DFT results

With DFT (r2SCAN), we obtain for CsNaIn2F6 (Pc) a density of 4.84 g/cm³, an energy above competing phases of 34 meV/atom and a cohesive energy of 3.91 eV/atom. With r²SCAN+rVV10, we obtain for CsPtGa4Ge2 (P4/mmm) a density of 6.83 g/cm³, an energy above competing phases of 35 meV/atom, a cohesive energy of 3.71 eV/atom and a states at Fermi level of 0.30 per eV per atom. With r²SCAN+rVV10, we obtain for Ca2ZnSn2O7 (Cmc2_1) a density of 5.56 g/cm³, an energy above competing phases of 97 meV/atom and a cohesive energy of 5.08 eV/atom. With r²SCAN+rVV10, we obtain for Zn2BeTe3 (Cmc2_1) a density of 5.55 g/cm³, an energy above competing phases of 9 meV/atom and a cohesive energy of 2.96 eV/atom.